r2SCAN+rVV10 run on Ag₃TeS₃I (space group R3m) finished: hole mass (in the ab plane) = 4.4 m_e, hole mass (along c) = 4.9 m_e
DFT-r2SCAN run on CsCuBeS2 (space group Cmme) finished: hole mass (along a) = 0.31 m_e, hole mass (along c) = 1.4 m_e
r2SCAN+rVV10 run on Na₃LaNp₂Te₆ (space group C2/m) finished: hole mass (at 17° from a) = 0.45 m_e, hole mass (at 17° from the normal to the ab plane) = 1.3 m_e, hole mass (along b) = 1.6 m_e
DFT-r2SCAN run on AgCrTiS₄ (space group I2₁2₁2₁) finished: hole mass (along a) = 0.22 m_e, hole mass (along c) = 0.51 m_e, hole mass (along b) = 1.6 m_e